{"compound": "Hf2AlSi2", "space_group": "Immm", "system": "(121) surface", "method": "DFT-r2SCAN", "surface energy γ [J m⁻²]": 1.4}
{"compound": "Ca3Sc4O8", "space_group": "Cmcm", "system": "(130) surface", "method": "DFT-r2SCAN", "E_vac − EF [eV]": 2.7}
{"compound": "orthorhombic BeAlTiO₄", "space_group": "Pnma, no. 62", "method": "r2SCAN+U", "density [g/cc]": 3.86, "formation energy ΔEcp relative to the most competing phases [meV per atom]": -6}
{"compound": "rhombohedral Hf(TeO₃)₂", "space_group": "R3̄, no. 148", "method": "G0W0@r2SCAN (with r2SCAN's spin-orbit coupling added)", "calculated minimum direct band gap (G0W0+SOC) [eV]": 5.95, "calculated minimum direct gap minus fundamental gap from G0W0 with spin-orbit coupling [eV]": 0.46}
{"compound": "tetragonal Cu₃Hg₂Ga₃Sn₄Se₁₆", "space_group": "P4̄, no. 81", "method": "DFT-r2SCAN", "shear modulus [GPa]": 19, "Young modulus [GPa]": 47}
{"compound": "cubic IrPS", "space_group": "P2₁3, no. 198", "system": "temperature: 300", "method": "Boltzmann equation in the hybrid HSE06", "orientationally averaged κph at T = 300 K from the BTE with HSE06 force constants [W/mK]": 69.74, "phonon thermal conductivity κph in the direction where it is lowest, from the Boltzmann equation with HSE06 at 300 K [W/mK]": 69.74, "ratio of largest to smallest principal lattice thermal conductivity at 300 K from the phonon Boltzmann equation at the HSE06 level": 1.00, "phonon ⟨Γ/ω⟩ at 300 K (HSE06, BTE) [%]": 0.13, "ratio of coherences' conductivity κC to total lattice thermal conductivity at 300 K (Boltzmann equation, HSE06) [%]": 0.08}
{"compound": "monoclinic SiP (silicon phosphide)", "space_group": "P2/m, no. 10", "experiment": "SiP (Cmc21): formation enthalpy = -15 kcal/mol", "method": "DFT-r2SCAN", "formation energy [eV per atom]": -0.1}
{"compound": "cubic Cu₃ZnS₄", "space_group": "P4̄3m, no. 215", "method": "DFT-r2SCAN", "logarithmic moment ω_log of the Eliashberg spectral function at the r2SCAN level [meV]": 14.5, "clean-limit London penetration depth [nm]": 57, "coherence length ξ of the defect-free superconductor calculated with the r2SCAN functional [nm]": 341, "spread of SC gap Δ(k) over the FS, r2SCAN [%]": 41, "electron–phonon coupling constant times mean square phonon energy in r2SCAN [meV²]": 259}